Computed values

compound, case, functional, remark, net Bader charge on the adsorbate [e], vacuum level shift on adsorption [eV]
Hf(NEtMe)4 adsorbed on amorphous InGaZnO4 with 6.9 OH per nm², "coverage 0.43 per nm², intact", r²SCAN+rVV10, "one small patch, and a learned potential made the glass; the surface is metastable, as it has a lower form; at best metastable, as a reacted form is lower in r2SCAN+rVV10", 0.18, -0.27